Calculated properties

When USnS (P4/nmm) is calculated with MACE-MPA-0 (machine-learned potential), the frequency of the lowest Γ-point optical mode (negative values denote imaginary frequencies) is 57.10 cm^-1.